Relaxed structures from a DFT study of these cases:
- a 2-atom Sb cluster on bare wurtzite ZnO(10-10)
- a single Sb adatom on bare wurtzite ZnO(10-10)
- a 3-atom Sb cluster on bare wurtzite ZnO(10-10)
- a 4-atom Sb cluster on bare wurtzite ZnO(10-10)
- a 5-atom Sb cluster on bare wurtzite ZnO(10-10)
- a 6-atom Sb cluster on bare wurtzite ZnO(10-10)

They can include metastable forms and reference structures, such as a clean host or a free molecule. Learned potentials proposed many of the starting structures, and made any amorphous part.

A slab (O64Sb3Zn64, net moment 1 μB), relaxed in r2SCAN+rVV10 with the first 64 atoms held:
131
Lattice="12.9027 0 0 0 10.3924 0 0 0 27.8" pbc="T T F"
O 1.607 1.972 2
O 4.833 1.972 2
O 8.059 1.972 2
O 11.284 1.972 2
O 1.607 7.168 2
O 4.833 7.168 2
O 8.059 7.168 2
O 11.284 7.168 2
Zn 1.607 0.163 2.344
Zn 4.833 0.163 2.344
Zn 8.059 0.163 2.344
Zn 11.284 0.163 2.344
Zn 1.607 5.359 2.344
Zn 4.833 5.359 2.344
Zn 8.059 5.359 2.344
Zn 11.284 5.359 2.344
Zn 3.22 2.578 2.815
Zn 6.446 2.578 2.815
Zn 9.671 2.578 2.815
Zn 12.897 2.578 2.815
Zn 3.22 7.774 2.815
Zn 6.446 7.774 2.815
Zn 9.671 7.774 2.815
Zn 12.897 7.774 2.815
O 3.22 4.541 2.964
O 6.446 4.541 2.964
O 9.671 4.541 2.964
O 12.897 4.541 2.964
O 3.22 9.737 2.964
O 6.446 9.737 2.964
O 9.671 9.737 2.964
O 12.897 9.737 2.964
O 3.22 1.941 4.765
O 6.446 1.941 4.765
O 9.671 1.941 4.765
O 12.897 1.941 4.765
O 3.22 7.137 4.765
O 6.446 7.137 4.765
O 9.671 7.137 4.765
O 12.897 7.137 4.765
Zn 3.22 5.179 4.878
Zn 6.446 5.179 4.878
Zn 9.671 5.179 4.878
Zn 12.897 5.179 4.878
Zn 3.22 10.376 4.878
Zn 6.446 10.376 4.878
Zn 9.671 10.376 4.878
Zn 12.897 10.376 4.878
Zn 1.607 2.556 5.675
Zn 4.833 2.556 5.675
Zn 8.059 2.556 5.675
Zn 11.284 2.556 5.675
Zn 1.607 7.752 5.675
Zn 4.833 7.752 5.675
Zn 8.059 7.752 5.675
Zn 11.284 7.752 5.675
O 1.607 4.53 5.758
O 4.833 4.53 5.758
O 8.059 4.53 5.758
O 11.284 4.53 5.758
O 1.607 9.726 5.758
O 4.833 9.726 5.758
O 8.059 9.726 5.758
O 11.284 9.726 5.758
O 1.622 1.932 7.544
O 11.269 1.93 7.539
O 4.814 1.96 7.592
O 8.079 1.953 7.591
Zn 1.63 5.182 7.601
Zn 4.84 5.151 7.641
Zn 8.05 5.157 7.635
Zn 11.255 5.168 7.604
O 1.603 7.146 7.567
O 4.831 7.129 7.57
O 8.08 7.134 7.572
O 11.273 7.131 7.556
Zn 1.61 10.356 7.637
Zn 4.835 10.371 7.639
Zn 8.062 10.365 7.643
Zn 11.278 10.356 7.635
Zn 12.893 2.533 8.44
O 12.899 4.511 8.438
Zn 3.217 7.796 8.447
Zn 6.458 7.772 8.447
Zn 9.717 2.532 8.536
Zn 3.178 2.567 8.513
Zn 6.451 2.588 8.457
O 9.673 4.507 8.529
Zn 9.696 7.807 8.488
Zn 12.869 7.797 8.454
O 6.445 9.736 8.545
O 12.896 9.741 8.525
O 3.209 4.541 8.555
O 6.445 4.552 8.578
O 3.225 9.752 8.559
O 9.67 9.764 8.566
Zn 0.011 5.162 10.236
O 12.864 1.938 10.275
O 0.003 7.104 10.322
O 3.134 1.999 10.447
O 6.447 1.959 10.383
Zn 3.265 5.172 10.433
Zn 9.585 5.176 10.378
O 3.205 7.135 10.372
O 6.45 7.134 10.375
O 9.687 7.126 10.364
Zn 3.205 0.01 10.499
O 9.78 1.96 10.473
Zn 6.446 5.162 10.541
Zn 9.732 10.346 10.535
Zn 6.454 10.375 10.488
Zn 12.842 10.357 10.469
Zn 4.811 2.731 11.004
Zn 8.105 2.699 11.01
Zn 1.574 7.976 10.964
Zn 4.83 7.971 10.961
Zn 8.084 7.966 10.969
O 11.301 4.585 11.227
O 8.074 4.529 11.331
O 1.572 4.562 11.288
O 4.812 4.556 11.346
O 11.305 9.619 11.306
O 1.585 9.784 11.293
O 4.826 9.784 11.293
O 8.069 9.78 11.303
Zn 1.481 2.454 11.393
Zn 11.39 2.554 11.446
Zn 11.311 7.747 11.365
Sb 11.403 5.447 13.103
Sb 1.303 4.914 13.31
Sb 12.89 2.463 13.727

A slab (O64Sb3Zn64), relaxed in r2SCAN+rVV10 with the first 64 atoms held:
131
Lattice="12.9027 0 0 0 10.3924 0 0 0 27.8" pbc="T T F"
O 1.607 1.972 2
O 4.833 1.972 2
O 8.059 1.972 2
O 11.284 1.972 2
O 1.607 7.168 2
O 4.833 7.168 2
O 8.059 7.168 2
O 11.284 7.168 2
Zn 1.607 0.163 2.344
Zn 4.833 0.163 2.344
Zn 8.059 0.163 2.344
Zn 11.284 0.163 2.344
Zn 1.607 5.359 2.344
Zn 4.833 5.359 2.344
Zn 8.059 5.359 2.344
Zn 11.284 5.359 2.344
Zn 3.22 2.578 2.815
Zn 6.446 2.578 2.815
Zn 9.671 2.578 2.815
Zn 12.897 2.578 2.815
Zn 3.22 7.774 2.815
Zn 6.446 7.774 2.815
Zn 9.671 7.774 2.815
Zn 12.897 7.774 2.815
O 3.22 4.541 2.964
O 6.446 4.541 2.964
O 9.671 4.541 2.964
O 12.897 4.541 2.964
O 3.22 9.737 2.964
O 6.446 9.737 2.964
O 9.671 9.737 2.964
O 12.897 9.737 2.964
O 3.22 1.941 4.765
O 6.446 1.941 4.765
O 9.671 1.941 4.765
O 12.897 1.941 4.765
O 3.22 7.137 4.765
O 6.446 7.137 4.765
O 9.671 7.137 4.765
O 12.897 7.137 4.765
Zn 3.22 5.179 4.878
Zn 6.446 5.179 4.878
Zn 9.671 5.179 4.878
Zn 12.897 5.179 4.878
Zn 3.22 10.376 4.878
Zn 6.446 10.376 4.878
Zn 9.671 10.376 4.878
Zn 12.897 10.376 4.878
Zn 1.607 2.556 5.675
Zn 4.833 2.556 5.675
Zn 8.059 2.556 5.675
Zn 11.284 2.556 5.675
Zn 1.607 7.752 5.675
Zn 4.833 7.752 5.675
Zn 8.059 7.752 5.675
Zn 11.284 7.752 5.675
O 1.607 4.53 5.758
O 4.833 4.53 5.758
O 8.059 4.53 5.758
O 11.284 4.53 5.758
O 1.607 9.726 5.758
O 4.833 9.726 5.758
O 8.059 9.726 5.758
O 11.284 9.726 5.758
O 1.598 1.95 7.577
O 4.842 1.95 7.577
O 8.056 1.93 7.575
O 11.287 1.93 7.576
Zn 1.596 5.164 7.625
Zn 4.844 5.164 7.625
Zn 8.065 5.17 7.633
Zn 11.278 5.17 7.633
O 1.59 7.135 7.553
O 4.85 7.135 7.553
O 8.045 7.15 7.592
O 11.298 7.151 7.592
Zn 8.074 10.345 7.636
Zn 11.269 10.345 7.636
Zn 1.577 10.377 7.598
Zn 4.863 10.376 7.598
Zn 3.22 2.597 8.428
Zn 3.22 7.787 8.384
Zn 6.456 2.606 8.452
Zn 9.671 2.583 8.452
Zn 12.887 2.607 8.451
O 3.22 4.544 8.531
Zn 0.019 7.769 8.499
Zn 6.421 7.768 8.498
Zn 9.671 7.784 8.459
O 3.22 9.759 8.489
O 9.671 4.546 8.567
O 6.45 4.564 8.573
O 12.893 4.564 8.573
O 0.003 9.741 8.571
O 6.437 9.741 8.571
O 9.671 9.748 8.608
O 3.22 7.192 10.24
Zn 3.22 0.01 10.292
O 9.671 1.945 10.386
O 0.019 1.953 10.393
O 3.219 1.954 10.385
O 6.422 1.953 10.393
Zn 3.221 5.221 10.421
O 0.048 7.204 10.446
O 6.392 7.203 10.445
O 9.671 7.163 10.396
Zn 6.509 10.388 10.429
Zn 12.834 10.389 10.428
Zn 6.46 5.215 10.497
Zn 9.671 5.188 10.502
Zn 12.882 5.216 10.497
Zn 9.671 10.373 10.558
Zn 1.613 2.836 10.98
Zn 4.827 2.832 10.984
Zn 8.057 2.78 10.987
Zn 11.285 2.779 10.986
Zn 8.053 7.956 11.024
Zn 11.289 7.958 11.023
O 1.623 4.647 11.319
O 4.817 4.644 11.319
O 8.054 4.592 11.335
O 11.288 4.591 11.335
Zn 1.695 7.7 11.303
Zn 4.745 7.702 11.301
O 1.642 9.766 11.323
O 4.798 9.767 11.324
O 8.033 9.777 11.391
O 11.31 9.779 11.391
Sb 1.79 9.913 13.37
Sb 4.647 9.917 13.371
Sb 3.224 7.466 13.72

A slab (O64Sb3Zn64, net moment 1 μB), relaxed in r2SCAN+rVV10 with the first 64 atoms held:
131
Lattice="12.9027 0 0 0 10.3924 0 0 0 27.8" pbc="T T F"
O 1.607 1.972 2
O 4.833 1.972 2
O 8.059 1.972 2
O 11.284 1.972 2
O 1.607 7.168 2
O 4.833 7.168 2
O 8.059 7.168 2
O 11.284 7.168 2
Zn 1.607 0.163 2.344
Zn 4.833 0.163 2.344
Zn 8.059 0.163 2.344
Zn 11.284 0.163 2.344
Zn 1.607 5.359 2.344
Zn 4.833 5.359 2.344
Zn 8.059 5.359 2.344
Zn 11.284 5.359 2.344
Zn 3.22 2.578 2.815
Zn 6.446 2.578 2.815
Zn 9.671 2.578 2.815
Zn 12.897 2.578 2.815
Zn 3.22 7.774 2.815
Zn 6.446 7.774 2.815
Zn 9.671 7.774 2.815
Zn 12.897 7.774 2.815
O 3.22 4.541 2.964
O 6.446 4.541 2.964
O 9.671 4.541 2.964
O 12.897 4.541 2.964
O 3.22 9.737 2.964
O 6.446 9.737 2.964
O 9.671 9.737 2.964
O 12.897 9.737 2.964
O 3.22 1.941 4.765
O 6.446 1.941 4.765
O 9.671 1.941 4.765
O 12.897 1.941 4.765
O 3.22 7.137 4.765
O 6.446 7.137 4.765
O 9.671 7.137 4.765
O 12.897 7.137 4.765
Zn 3.22 5.179 4.878
Zn 6.446 5.179 4.878
Zn 9.671 5.179 4.878
Zn 12.897 5.179 4.878
Zn 3.22 10.376 4.878
Zn 6.446 10.376 4.878
Zn 9.671 10.376 4.878
Zn 12.897 10.376 4.878
Zn 1.607 2.556 5.675
Zn 4.833 2.556 5.675
Zn 8.059 2.556 5.675
Zn 11.284 2.556 5.675
Zn 1.607 7.752 5.675
Zn 4.833 7.752 5.675
Zn 8.059 7.752 5.675
Zn 11.284 7.752 5.675
O 1.607 4.53 5.758
O 4.833 4.53 5.758
O 8.059 4.53 5.758
O 11.284 4.53 5.758
O 1.607 9.726 5.758
O 4.833 9.726 5.758
O 8.059 9.726 5.758
O 11.284 9.726 5.758
O 8.059 7.121 7.538
O 1.607 1.928 7.564
O 4.845 1.933 7.564
O 8.059 1.94 7.555
O 11.272 1.933 7.564
Zn 1.607 5.157 7.644
Zn 4.832 5.164 7.64
Zn 8.058 5.153 7.636
Zn 11.285 5.164 7.64
O 1.607 7.135 7.571
O 4.843 7.139 7.567
O 11.274 7.139 7.567
Zn 4.826 10.353 7.631
Zn 8.059 10.37 7.611
Zn 11.291 10.353 7.631
Zn 1.607 10.343 7.651
Zn 3.226 2.575 8.444
Zn 12.891 2.575 8.444
Zn 6.462 2.6 8.457
Zn 9.656 2.6 8.457
Zn 6.477 7.746 8.475
Zn 9.639 7.745 8.476
Zn 3.23 7.774 8.453
Zn 12.887 7.774 8.453
O 6.46 9.72 8.521
O 9.657 9.72 8.522
O 3.221 4.535 8.55
O 12.896 4.535 8.55
O 6.444 4.552 8.55
O 9.673 4.553 8.55
O 3.227 9.736 8.566
O 12.89 9.736 8.566
O 6.46 1.911 10.337
O 9.658 1.912 10.337
O 3.234 1.931 10.363
O 12.884 1.931 10.363
O 3.233 7.138 10.372
O 12.883 7.138 10.372
O 6.505 7.168 10.363
O 9.612 7.168 10.363
Zn 6.387 10.344 10.376
Zn 9.73 10.344 10.376
Zn 3.228 5.167 10.499
Zn 6.475 5.187 10.495
Zn 9.642 5.186 10.495
Zn 12.888 5.167 10.499
Zn 3.233 10.355 10.523
Zn 12.885 10.356 10.523
Zn 1.608 2.746 10.961
Zn 4.86 2.757 10.962
Zn 11.259 2.757 10.962
Zn 1.607 7.939 10.98
Zn 4.872 7.91 11.002
Zn 11.245 7.911 11.002
Zn 8.059 2.646 11.216
O 8.058 4.496 11.303
O 1.607 4.558 11.3
O 4.852 4.568 11.303
O 11.265 4.568 11.303
O 4.862 9.738 11.332
O 11.255 9.738 11.332
O 1.607 9.754 11.32
O 8.058 9.757 11.38
Zn 8.059 7.695 11.493
Sb 8.058 0.49 13.076
Sb 8.061 6.771 13.894
Sb 8.062 9.155 15.168

A slab (O64Sb3Zn64, net moment 1 μB), relaxed in PBEsol with the first 64 atoms held:
131
Lattice="12.9027 0 0 0 10.3924 0 0 0 27.8" pbc="T T F"
O 1.607 1.972 2
O 4.833 1.972 2
O 8.059 1.972 2
O 11.284 1.972 2
O 1.607 7.168 2
O 4.833 7.168 2
O 8.059 7.168 2
O 11.284 7.168 2
Zn 1.607 0.163 2.344
Zn 4.833 0.163 2.344
Zn 8.059 0.163 2.344
Zn 11.284 0.163 2.344
Zn 1.607 5.359 2.344
Zn 4.833 5.359 2.344
Zn 8.059 5.359 2.344
Zn 11.284 5.359 2.344
Zn 3.22 2.578 2.815
Zn 6.446 2.578 2.815
Zn 9.671 2.578 2.815
Zn 12.897 2.578 2.815
Zn 3.22 7.774 2.815
Zn 6.446 7.774 2.815
Zn 9.671 7.774 2.815
Zn 12.897 7.774 2.815
O 3.22 4.541 2.964
O 6.446 4.541 2.964
O 9.671 4.541 2.964
O 12.897 4.541 2.964
O 3.22 9.737 2.964
O 6.446 9.737 2.964
O 9.671 9.737 2.964
O 12.897 9.737 2.964
O 3.22 1.941 4.765
O 6.446 1.941 4.765
O 9.671 1.941 4.765
O 12.897 1.941 4.765
O 3.22 7.137 4.765
O 6.446 7.137 4.765
O 9.671 7.137 4.765
O 12.897 7.137 4.765
Zn 3.22 5.179 4.878
Zn 6.446 5.179 4.878
Zn 9.671 5.179 4.878
Zn 12.897 5.179 4.878
Zn 3.22 10.376 4.878
Zn 6.446 10.376 4.878
Zn 9.671 10.376 4.878
Zn 12.897 10.376 4.878
Zn 1.607 2.556 5.675
Zn 4.833 2.556 5.675
Zn 8.059 2.556 5.675
Zn 11.284 2.556 5.675
Zn 1.607 7.752 5.675
Zn 4.833 7.752 5.675
Zn 8.059 7.752 5.675
Zn 11.284 7.752 5.675
O 1.607 4.53 5.758
O 4.833 4.53 5.758
O 8.059 4.53 5.758
O 11.284 4.53 5.758
O 1.607 9.726 5.758
O 4.833 9.726 5.758
O 8.059 9.726 5.758
O 11.284 9.726 5.758
O 11.271 1.931 7.546
O 1.621 1.933 7.551
O 4.812 1.96 7.596
O 8.079 1.952 7.594
Zn 1.632 5.181 7.605
Zn 4.841 5.151 7.644
Zn 8.049 5.157 7.639
Zn 11.256 5.168 7.609
O 1.604 7.147 7.572
O 4.831 7.13 7.573
O 8.079 7.134 7.576
O 11.273 7.132 7.562
Zn 1.609 10.355 7.642
Zn 4.835 10.371 7.644
Zn 8.063 10.363 7.648
Zn 11.278 10.355 7.639
O 12.901 4.51 8.449
Zn 9.715 2.532 8.544
Zn 12.893 2.53 8.455
Zn 3.177 2.567 8.524
Zn 6.45 2.589 8.463
O 9.671 4.51 8.54
Zn 3.218 7.799 8.453
Zn 6.458 7.774 8.455
Zn 9.695 7.807 8.498
Zn 12.87 7.799 8.463
O 12.896 9.744 8.542
O 3.211 4.542 8.566
O 6.445 4.553 8.589
O 6.445 9.739 8.557
O 3.224 9.757 8.572
O 9.671 9.765 8.579
Zn 0.017 5.165 10.249
O 12.865 1.937 10.298
O 0.004 7.107 10.338
O 6.446 1.958 10.393
Zn 3.277 5.178 10.444
Zn 9.577 5.181 10.391
O 3.21 7.139 10.383
O 6.449 7.134 10.387
O 9.685 7.13 10.382
Zn 3.205 0.012 10.519
O 3.132 2 10.466
O 9.776 1.955 10.485
Zn 6.454 10.377 10.506
Zn 12.843 10.357 10.492
Zn 6.447 5.164 10.557
Zn 9.731 10.342 10.554
Zn 4.812 2.747 10.997
Zn 8.103 2.714 11.002
Zn 1.577 7.99 10.959
Zn 4.833 7.99 10.953
Zn 8.08 7.983 10.964
O 11.299 4.588 11.226
O 1.583 4.57 11.299
O 11.304 9.625 11.339
O 1.587 9.792 11.328
O 4.827 9.795 11.323
O 8.068 9.79 11.333
Zn 1.482 2.47 11.414
O 8.072 4.537 11.36
O 4.816 4.566 11.376
Zn 11.311 7.75 11.374
Zn 11.382 2.564 11.453
Sb 11.414 5.44 13.115
Sb 1.308 4.93 13.329
Sb 12.862 2.504 13.733

A slab (O64Sb3Zn64, net moment 1 μB), relaxed in rev-vdW-DF2 with the first 64 atoms held:
131
Lattice="12.9027 0 0 0 10.3924 0 0 0 27.8" pbc="T T F"
O 1.607 1.972 2
O 4.833 1.972 2
O 8.059 1.972 2
O 11.284 1.972 2
O 1.607 7.168 2
O 4.833 7.168 2
O 8.059 7.168 2
O 11.284 7.168 2
Zn 1.607 0.163 2.344
Zn 4.833 0.163 2.344
Zn 8.059 0.163 2.344
Zn 11.284 0.163 2.344
Zn 1.607 5.359 2.344
Zn 4.833 5.359 2.344
Zn 8.059 5.359 2.344
Zn 11.284 5.359 2.344
Zn 3.22 2.578 2.815
Zn 6.446 2.578 2.815
Zn 9.671 2.578 2.815
Zn 12.897 2.578 2.815
Zn 3.22 7.774 2.815
Zn 6.446 7.774 2.815
Zn 9.671 7.774 2.815
Zn 12.897 7.774 2.815
O 3.22 4.541 2.964
O 6.446 4.541 2.964
O 9.671 4.541 2.964
O 12.897 4.541 2.964
O 3.22 9.737 2.964
O 6.446 9.737 2.964
O 9.671 9.737 2.964
O 12.897 9.737 2.964
O 3.22 1.941 4.765
O 6.446 1.941 4.765
O 9.671 1.941 4.765
O 12.897 1.941 4.765
O 3.22 7.137 4.765
O 6.446 7.137 4.765
O 9.671 7.137 4.765
O 12.897 7.137 4.765
Zn 3.22 5.179 4.878
Zn 6.446 5.179 4.878
Zn 9.671 5.179 4.878
Zn 12.897 5.179 4.878
Zn 3.22 10.376 4.878
Zn 6.446 10.376 4.878
Zn 9.671 10.376 4.878
Zn 12.897 10.376 4.878
Zn 1.607 2.556 5.675
Zn 4.833 2.556 5.675
Zn 8.059 2.556 5.675
Zn 11.284 2.556 5.675
Zn 1.607 7.752 5.675
Zn 4.833 7.752 5.675
Zn 8.059 7.752 5.675
Zn 11.284 7.752 5.675
O 1.607 4.53 5.758
O 4.833 4.53 5.758
O 8.059 4.53 5.758
O 11.284 4.53 5.758
O 1.607 9.726 5.758
O 4.833 9.726 5.758
O 8.059 9.726 5.758
O 11.284 9.726 5.758
O 1.62 1.934 7.571
O 11.271 1.932 7.567
O 4.814 1.961 7.617
O 8.079 1.953 7.616
Zn 1.631 5.17 7.63
Zn 11.256 5.157 7.633
O 1.603 7.147 7.593
O 4.832 7.13 7.595
O 8.079 7.135 7.598
O 11.273 7.133 7.582
Zn 4.841 5.141 7.671
Zn 8.048 5.147 7.665
Zn 1.61 10.345 7.665
Zn 11.277 10.345 7.663
Zn 4.836 10.361 7.669
Zn 8.062 10.354 7.672
Zn 12.893 2.515 8.515
Zn 6.451 2.577 8.522
O 12.9 4.51 8.509
Zn 3.218 7.784 8.512
Zn 6.457 7.76 8.514
Zn 12.869 7.781 8.523
Zn 9.716 2.518 8.601
Zn 3.178 2.553 8.579
O 3.21 4.541 8.625
O 9.672 4.508 8.597
Zn 9.695 7.793 8.557
O 6.445 9.738 8.618
O 12.896 9.74 8.595
O 3.225 9.755 8.63
O 9.671 9.765 8.637
O 6.445 4.555 8.651
Zn 0.011 5.143 10.328
O 12.866 1.941 10.375
O 12.9 7.099 10.415
O 3.135 1.995 10.534
O 6.448 1.957 10.47
Zn 3.268 5.158 10.525
Zn 9.584 5.163 10.466
O 3.207 7.131 10.458
O 6.45 7.131 10.463
O 9.692 7.125 10.457
O 9.779 1.955 10.559
Zn 6.447 5.151 10.641
Zn 9.729 10.332 10.63
Zn 12.844 10.348 10.557
Zn 3.207 10.39 10.593
Zn 6.454 10.364 10.584
Zn 4.811 2.723 11.144
Zn 8.105 2.693 11.149
Zn 1.572 7.967 11.095
Zn 4.83 7.963 11.103
Zn 8.085 7.956 11.11
O 1.571 4.562 11.423
O 11.302 4.579 11.356
O 1.585 9.787 11.438
O 4.827 9.788 11.441
Zn 1.486 2.441 11.53
O 8.079 4.537 11.478
O 4.809 4.561 11.494
Zn 11.312 7.744 11.507
O 11.308 9.631 11.451
O 8.067 9.783 11.451
Zn 11.384 2.535 11.582
Sb 11.388 5.441 13.254
Sb 1.313 4.921 13.466
Sb 12.89 2.437 13.871

A slab (O64Sb3Zn64, net moment 1 μB), relaxed in PBEsol with the first 64 atoms held:
131
Lattice="12.9027 0 0 0 10.3924 0 0 0 27.8" pbc="T T F"
O 1.607 1.972 2
O 4.833 1.972 2
O 8.059 1.972 2
O 11.284 1.972 2
O 1.607 7.168 2
O 4.833 7.168 2
O 8.059 7.168 2
O 11.284 7.168 2
Zn 1.607 0.163 2.344
Zn 4.833 0.163 2.344
Zn 8.059 0.163 2.344
Zn 11.284 0.163 2.344
Zn 1.607 5.359 2.344
Zn 4.833 5.359 2.344
Zn 8.059 5.359 2.344
Zn 11.284 5.359 2.344
Zn 3.22 2.578 2.815
Zn 6.446 2.578 2.815
Zn 9.671 2.578 2.815
Zn 12.897 2.578 2.815
Zn 3.22 7.774 2.815
Zn 6.446 7.774 2.815
Zn 9.671 7.774 2.815
Zn 12.897 7.774 2.815
O 3.22 4.541 2.964
O 6.446 4.541 2.964
O 9.671 4.541 2.964
O 12.897 4.541 2.964
O 3.22 9.737 2.964
O 6.446 9.737 2.964
O 9.671 9.737 2.964
O 12.897 9.737 2.964
O 3.22 1.941 4.765
O 6.446 1.941 4.765
O 9.671 1.941 4.765
O 12.897 1.941 4.765
O 3.22 7.137 4.765
O 6.446 7.137 4.765
O 9.671 7.137 4.765
O 12.897 7.137 4.765
Zn 3.22 5.179 4.878
Zn 6.446 5.179 4.878
Zn 9.671 5.179 4.878
Zn 12.897 5.179 4.878
Zn 3.22 10.376 4.878
Zn 6.446 10.376 4.878
Zn 9.671 10.376 4.878
Zn 12.897 10.376 4.878
Zn 1.607 2.556 5.675
Zn 4.833 2.556 5.675
Zn 8.059 2.556 5.675
Zn 11.284 2.556 5.675
Zn 1.607 7.752 5.675
Zn 4.833 7.752 5.675
Zn 8.059 7.752 5.675
Zn 11.284 7.752 5.675
O 1.607 4.53 5.758
O 4.833 4.53 5.758
O 8.059 4.53 5.758
O 11.284 4.53 5.758
O 1.607 9.726 5.758
O 4.833 9.726 5.758
O 8.059 9.726 5.758
O 11.284 9.726 5.758
O 8.059 7.123 7.544
O 1.607 1.928 7.567
O 4.845 1.934 7.568
O 8.059 1.941 7.559
O 11.272 1.934 7.568
Zn 1.607 5.155 7.648
Zn 4.833 5.162 7.646
Zn 8.058 5.153 7.641
Zn 11.284 5.162 7.646
O 1.607 7.135 7.573
O 4.845 7.139 7.57
O 11.272 7.139 7.57
Zn 4.825 10.352 7.636
Zn 8.059 10.369 7.617
Zn 11.292 10.352 7.636
Zn 1.607 10.343 7.655
Zn 3.226 2.576 8.45
Zn 6.461 2.601 8.466
Zn 9.656 2.601 8.467
Zn 12.891 2.576 8.451
Zn 6.477 7.745 8.487
Zn 9.64 7.745 8.488
Zn 3.23 7.774 8.459
Zn 12.887 7.774 8.459
O 6.459 9.722 8.535
O 9.658 9.722 8.535
O 3.221 4.537 8.561
O 12.895 4.537 8.562
O 6.446 4.555 8.565
O 9.671 4.555 8.566
O 3.227 9.738 8.577
O 12.89 9.738 8.577
O 3.232 1.931 10.374
O 6.459 1.917 10.352
O 9.659 1.917 10.352
O 12.885 1.931 10.374
O 3.232 7.137 10.383
O 12.885 7.137 10.383
O 6.505 7.163 10.38
O 9.612 7.163 10.38
Zn 6.381 10.349 10.393
Zn 9.735 10.349 10.393
Zn 3.227 5.168 10.517
Zn 6.477 5.183 10.518
Zn 9.64 5.183 10.518
Zn 12.89 5.168 10.517
Zn 3.232 10.357 10.539
Zn 12.886 10.357 10.539
Zn 1.608 2.762 10.954
Zn 4.856 2.775 10.954
Zn 11.261 2.774 10.955
Zn 4.87 7.925 10.993
Zn 11.247 7.925 10.994
Zn 1.607 7.959 10.969
Zn 8.059 2.65 11.235
O 8.058 4.503 11.348
O 1.607 4.567 11.329
O 4.85 4.577 11.332
O 11.267 4.577 11.332
O 1.607 9.764 11.348
O 4.858 9.745 11.358
O 11.259 9.745 11.358
O 8.058 9.754 11.383
Zn 8.059 7.701 11.511
Sb 8.058 0.502 13.082
Sb 8.06 6.809 13.92
Sb 8.061 9.182 15.179

A slab (O64Sb3Zn64, net moment 1 μB), relaxed in rev-vdW-DF2 with the first 64 atoms held:
131
Lattice="12.9027 0 0 0 10.3924 0 0 0 27.8" pbc="T T F"
O 1.607 1.972 2
O 4.833 1.972 2
O 8.059 1.972 2
O 11.284 1.972 2
O 1.607 7.168 2
O 4.833 7.168 2
O 8.059 7.168 2
O 11.284 7.168 2
Zn 1.607 0.163 2.344
Zn 4.833 0.163 2.344
Zn 8.059 0.163 2.344
Zn 11.284 0.163 2.344
Zn 1.607 5.359 2.344
Zn 4.833 5.359 2.344
Zn 8.059 5.359 2.344
Zn 11.284 5.359 2.344
Zn 3.22 2.578 2.815
Zn 6.446 2.578 2.815
Zn 9.671 2.578 2.815
Zn 12.897 2.578 2.815
Zn 3.22 7.774 2.815
Zn 6.446 7.774 2.815
Zn 9.671 7.774 2.815
Zn 12.897 7.774 2.815
O 3.22 4.541 2.964
O 6.446 4.541 2.964
O 9.671 4.541 2.964
O 12.897 4.541 2.964
O 3.22 9.737 2.964
O 6.446 9.737 2.964
O 9.671 9.737 2.964
O 12.897 9.737 2.964
O 3.22 1.941 4.765
O 6.446 1.941 4.765
O 9.671 1.941 4.765
O 12.897 1.941 4.765
O 3.22 7.137 4.765
O 6.446 7.137 4.765
O 9.671 7.137 4.765
O 12.897 7.137 4.765
Zn 3.22 5.179 4.878
Zn 6.446 5.179 4.878
Zn 9.671 5.179 4.878
Zn 12.897 5.179 4.878
Zn 3.22 10.376 4.878
Zn 6.446 10.376 4.878
Zn 9.671 10.376 4.878
Zn 12.897 10.376 4.878
Zn 1.607 2.556 5.675
Zn 4.833 2.556 5.675
Zn 8.059 2.556 5.675
Zn 11.284 2.556 5.675
Zn 1.607 7.752 5.675
Zn 4.833 7.752 5.675
Zn 8.059 7.752 5.675
Zn 11.284 7.752 5.675
O 1.607 4.53 5.758
O 4.833 4.53 5.758
O 8.059 4.53 5.758
O 11.284 4.53 5.758
O 1.607 9.726 5.758
O 4.833 9.726 5.758
O 8.059 9.726 5.758
O 11.284 9.726 5.758
O 1.607 1.93 7.59
O 4.844 1.935 7.589
O 8.059 1.942 7.58
O 11.273 1.935 7.589
O 1.607 7.137 7.596
O 4.844 7.141 7.592
O 8.059 7.123 7.565
O 11.273 7.141 7.592
Zn 8.059 10.358 7.64
Zn 1.607 5.147 7.674
Zn 8.059 5.143 7.664
Zn 4.831 5.153 7.669
Zn 11.286 5.153 7.669
Zn 1.607 10.334 7.682
Zn 4.824 10.342 7.66
Zn 11.293 10.342 7.66
Zn 3.226 2.563 8.51
Zn 6.461 2.584 8.525
Zn 9.656 2.585 8.525
Zn 12.891 2.563 8.51
Zn 6.477 7.731 8.545
Zn 9.64 7.73 8.545
Zn 3.23 7.762 8.519
Zn 12.887 7.762 8.519
O 3.221 4.538 8.622
O 12.896 4.538 8.622
O 6.445 4.553 8.62
O 9.672 4.553 8.62
O 3.227 9.739 8.638
O 6.459 9.721 8.589
O 9.659 9.72 8.59
O 12.89 9.739 8.639
O 6.463 1.909 10.427
O 9.654 1.909 10.428
O 3.233 1.929 10.45
O 12.885 1.929 10.451
O 3.233 7.136 10.459
O 12.884 7.136 10.459
O 6.507 7.163 10.455
O 9.61 7.163 10.455
Zn 6.387 10.33 10.465
Zn 9.73 10.33 10.466
Zn 3.228 5.155 10.596
Zn 6.475 5.172 10.586
Zn 9.641 5.171 10.586
Zn 12.888 5.155 10.596
Zn 3.233 10.344 10.621
Zn 12.884 10.344 10.621
Zn 1.608 2.737 11.105
Zn 4.862 2.748 11.101
Zn 11.257 2.748 11.101
Zn 1.607 7.932 11.121
Zn 4.873 7.902 11.139
Zn 11.244 7.902 11.14
Zn 8.059 2.636 11.361
O 1.607 4.562 11.448
O 4.852 4.571 11.45
O 11.264 4.571 11.45
O 8.058 4.501 11.452
O 4.866 9.742 11.475
O 11.251 9.743 11.475
O 1.607 9.758 11.468
O 8.059 9.753 11.509
Zn 8.059 7.68 11.631
Sb 8.058 0.49 13.228
Sb 8.061 6.738 14.041
Sb 8.061 9.13 15.328
